* β-Si3N4 (P63/m), interstitial C, charge +1, spin 1/2, about C1 symmetry, nucleus: N with 1 C at 1.36 Å and 2 Si at 1.72 Å, 1.36 Å from the atom with the most spin: DD-PBE0 on HSE06 geometries isotropic hyperfine parameter A_iso of ¹⁴N -3.08 MHz, ¹⁴N anisotropic hyperfine constant b (A∥ = a + 2b) 3.69 MHz, e²Qq/h (¹⁴N) -3.57 MHz, Voronoi spin population of the atom 0.053 electrons
* GaN, Ti incorporated on the Ga sublattice, charge 0, spin 1/2, about Cs symmetry, nucleus: N with 3 Ga at 1.93 to 1.96 Å and 1 Ti at 1.99 Å, 1.99 Å from the atom with the most spin: PBEsol on HSE06 geometries isotropic hyperfine parameter A_iso of ¹⁴N -0.02 MHz, ¹⁴N anisotropic hyperfine constant b (A∥ = a + 2b) 0.19 MHz, e²Qq/h (¹⁴N) -1.55 MHz, Voronoi spin population of the atom 0.003 electrons
* AlN, Si incorporated on the Al sublattice, charge 0, spin 1/2, about Cs symmetry, nucleus: N with 4 Al at 1.87 to 1.88 Å, 3.52 Å from the atom with the most spin: HSE06 hybrid DFT (remark: this charge is never the stable one) isotropic hyperfine parameter A_iso of ¹⁴N 24.8 MHz, ¹⁴N anisotropic hyperfine constant b (A∥ = a + 2b) 1.24 MHz, e²Qq/h (¹⁴N) -0.16 MHz, quadrupolar asymmetry parameter ηQ 0.82, Voronoi spin population of the atom 0.040 electrons, s-orbital spin population in the atom's PAW sphere 0.008 electrons